At the r2SCAN+rVV10 level, the neutral v_Cd defect (next to 1 Se and 3 Te) in Cd4Zn3Se2Te5 (#160) (42-atom cell, from the pure elements) (remark: doubtful: it includes the strain energy of another functional's geometry) shows a formation energy of 2.59 eV.
According to r2SCAN+D3(BJ), a neutral Se vacancy (site 1 of 3) in Ti2Mo2S5Se3 (P3m1) (36-atom cell, from the pure elements) has a formation energy of 3.22 eV.